Simulation summary

Y₂SiO₅ (Pnma) by r2SCAN → average self-force constant of Y 245 N/m, average self-force constant of Si 539 N/m, average self-force constant of O 245 N/m
TaSbO₄ (Pnna), hole transport by HSE06 + spin-orbit coupling → maximum PF/τ at room temperature 13 ×10¹⁰ W/(m K² s), maximum PF/τ at 600 K 27 ×10¹⁰ W/(m K² s), maximum PF/τ at 900 K 37 ×10¹⁰ W/(m K² s)